Calculations on a (110)-oriented HgSnTi2 surface (No. 47) (4.8 Å film) with PBE (remark: doubtful: it includes the strain energy of another functional's geometry) yield a surface energy of 0.92 J/m².
Calculations on a (110)-oriented Cr2In surface (No. 139) (4.3 Å film) with r2SCAN+rVV10 (remark: doubtful: it includes the strain energy of another functional's geometry) yield a surface energy of 1.62 J/m².
With r²SCAN, we obtain for a (001)-oriented cubic ClCsO4 surface (No. 216) (8.1 Å film) a surface energy of 0.07 J/m².
Calculations on a (110)-oriented surface of metacinnabar (HgS) (8.3 Å film) with PBEsol yield a surface energy of 0.22 J/m².
With revPBE, we obtain for a (110)-oriented Co2IrNi surface (No. 47) (8.4 Å film) (remark: not the ground state; doubtful: it includes the strain energy of another functional's geometry) a surface energy of 1.85 J/m².
With PBE, we obtain for a (010)-oriented GeSiTi surface (No. 14) (9.8 Å film) (remark: doubtful: it includes the strain energy of another functional's geometry) a surface energy of 1.74 J/m².
Calculations on a (10-10)-oriented CoNi surface (No. 166) (5.6 Å film) with AM05 (remark: doubtful: it includes the strain energy of another functional's geometry) yield a surface energy of 3.25 J/m².
Calculations on a (11-20)-oriented InSe2Ta surface (No. 187) (5.1 Å film) with PBEsol yield a surface energy of 0.99 J/m².
With LDA, we obtain for the (100) surface of RuIrO4 (P-421m) (6.7 Å film) a surface energy of 2.56 J/m².
Calculations on a (010)-oriented FeB-type SiTi surface (5.4 Å film) with LDA (remark: doubtful: it includes the strain energy of another functional's geometry) yield a surface energy of 2.29 J/m².
Calculations on the (001) surface of PtAs2 (C2/m) (22.1 Å film) with PBEsol yield a surface energy of 0.84 J/m².
Calculations on a (100)-oriented As2Ga3P surface (No. 44) (4.0 Å film) with revPBE (remark: doubtful: it includes the strain energy of another functional's geometry) yield a surface energy of 0.42 J/m².
Calculations on a (101)-oriented Ce2O2Te surface (No. 139) (3.9 Å film) with PBE+D3(BJ) yield a surface energy of 1.00 J/m².
Calculations on a (110)-oriented N5Nb4Ti surface (No. 139) (6.6 Å film) with r²SCAN (remark: doubtful: it includes the strain energy of another functional's geometry) yield a surface energy of 1.57 J/m².
With r2SCAN+D4, we obtain for the (11-20) surface of HgZnTe2 (R3m) (6.7 Å film) (remark: doubtful: it includes the strain energy of another functional's geometry) a surface energy of 0.30 J/m².
Calculations on the (001) surface of Ni3Ga2Sb2 (C2/m) (5.1 Å film) with PBE yield a surface energy of 0.49 J/m².
Calculations on a (110)-oriented NbNiSi surface (No. 216) (7.9 Å film) with PET-OMat-S (machine-learned potential) yield a surface energy of 1.81 J/m².
Calculations on a (001)-oriented B20 CoSi surface (No. 198) (13.2 Å film) with PBE (remark: doubtful: it includes the strain energy of another functional's geometry) yield a surface energy of 1.90 J/m².
Calculations on a (100)-oriented orthorhombic N2SiZn surface (10.5 Å film) with LDA (remark: doubtful: it includes the strain energy of another functional's geometry) yield a surface energy of 2.46 J/m².
Calculations on a (010)-oriented AuPdSn8 surface (No. 21) (11.7 Å film) with WC (remark: doubtful: it includes the strain energy of another functional's geometry) yield a surface energy of 0.48 J/m².
With MACE-MPA-0 (machine-learned potential), we obtain for a (010)-oriented CoPW surface (No. 62) (7.4 Å film) a surface energy of 2.28 J/m².
With PBEsol, we obtain for a (11-20)-oriented CrMo3N4 surface (No. 187) (5.6 Å film) (remark: doubtful) a surface energy of 2.57 J/m².
Calculations on a (100)-oriented tetragonal rutile O2Sn surface (12.1 Å film) with LDA (remark: doubtful: it includes the strain energy of another functional's geometry) yield a surface energy of 1.52 J/m².
With PET-OMAD-S (machine-learned potential), we obtain for the (11-20) surface of ZrSiC2 (R3m) (9.9 Å film) a surface energy of 1.24 J/m².
Calculations on a (110)-oriented AsIn surface (10.9 Å film) with r²SCAN (remark: doubtful: it includes the strain energy of another functional's geometry) yield a surface energy of 0.57 J/m². In the lab, the (110) surface of AsIn (F-43m) shows a surface energy of 0.43 J/m² (single crystal, (110) face, indentation).
Calculations on a (100)-oriented surface of white tin (Sn) (8.7 Å film) with PET-OMat-S (machine-learned potential) yield a surface energy of 0.36 J/m². When Sn (I41/amd) is measured, the mean surface energy is 0.68 J/m² (at the melting point).
With MACE-MPA-0 (machine-learned potential), we obtain for a (110)-oriented Co2NiSi3Ti3 surface (No. 38) (6.9 Å film) a surface energy of 2.60 J/m².
With PBEsol, we obtain for a (110)-oriented rock-salt BiSc surface (No. 225) (10.5 Å film) a surface energy of 1.05 J/m².
Calculations on the (10-10) surface of WCu5 (P6322) (11.7 Å film) with PET-OMat-S (machine-learned potential) yield a surface energy of 2.09 J/m².
Calculations on a (10-10)-oriented GaN surface (11.2 Å film) with PBE yield a surface energy of 1.56 J/m².
With PET-OMAD-S (machine-learned potential), we obtain for a (101)-oriented BRe2 surface (No. 140) (3.5 Å film) a surface energy of 3.37 J/m².
With LDA, we obtain for a (11-20)-oriented WC-type NNb surface (No. 187) (4.4 Å film) (remark: doubtful: it includes the strain energy of another functional's geometry) a surface energy of 3.36 J/m².